DFT results

Zr5AlC2 in P-6m2, neutral V_C, 32-atom cell, from the pure elements
functional: HSE06 hybrid DFT
remark: doubtful: it includes the strain energy of another functional's geometry
energy of formation: 3.00 eV

MgPtTe in F-43m, neutral Mg-on-Pt antisite, 24-atom cell, from the pure elements
functional: DFT (PBEsol)
energy of formation: 2.26 eV

Rh2NiGa3 in P4/mmm, neutral Rh_Ni, 24-atom cell, from the pure elements
functional: optB88-vdW
remark: doubtful: it includes the strain energy of another functional's geometry
energy of formation: -0.34 eV

Nb5W in Cmmm, neutral Nb vacancy (next to 4 Nb and 4 W), 24-atom cell, W-rich
functional: DFT (PBEsol)
energy of formation: 3.75 eV

Ge6SSeTe4 in P1, neutral V_Te (site 1 of 4), 24-atom cell, from the pure elements
functional: r²SCAN+rVV10+SOC
remark: doubtful: it includes the strain energy of another functional's geometry
energy of formation: 2.22 eV

Mg6VZnO8 in P4/mmm, neutral Va_Mg (site 3 of 3), 32-atom cell, from the pure elements
functional: DFT (PBEsol)
energy of formation: 2.10 eV

PtCu2Al in P4/mmm, neutral V_Cu, 32-atom cell, from the pure elements
functional: PET-OMAD-S (machine-learned potential)
energy of formation: 1.04 eV

BaPtPd2Ga4 in R-3m, neutral N_i, 32-atom cell, from the pure elements
functional: DFT (PBEsol)
energy of formation: 0.87 eV

CdZnSe2 in Pmn2_1, neutral V_Se (next to 3 Cd and 1 Zn), 32-atom cell, from the pure elements
functional: DFT-LDA
remark: doubtful: it includes the strain energy of another functional's geometry
energy of formation: 2.79 eV

YNi2Al3 in P6/mmm, neutral V_Al (site 1 of 2), 36-atom cell, from the pure elements
functional: r²SCAN+SOC
energy of formation: 3.05 eV

CsKAgSb in Ama2, neutral Cu interstitial, 32-atom cell, from the pure elements
functional: r2SCAN meta-GGA
remark: doubtful
energy of formation: 1.98 eV

ScCrS3 in R-3, neutral Sc vacancy, 30-atom cell, from the pure elements
functional: MACE-MPA-0 (machine-learned potential)
energy of formation: 5.83 eV

Ir2HgO6 in P-31m, neutral O_i, 27-atom cell, from the pure elements
functional: DFT-LDA
remark: doubtful: it includes the strain energy of another functional's geometry
energy of formation: 0.46 eV

NbRhSi in Pnma, neutral V_Rh, 24-atom cell, from the pure elements
functional: HSE06 hybrid DFT
remark: doubtful: it includes the strain energy of another functional's geometry
energy of formation: 3.68 eV

Zn2SSe in Cm, neutral V_Se (site 2 of 4), 32-atom cell, from the pure elements
functional: r2SCAN meta-GGA
energy of formation: 3.90 eV

Hg2Zn6S5Se3 in R3m, neutral Se_S (site 1 of 5), 48-atom cell, from the pure elements
functional: optPBE-vdW
remark: doubtful: it includes the strain energy of another functional's geometry
energy of formation: 0.25 eV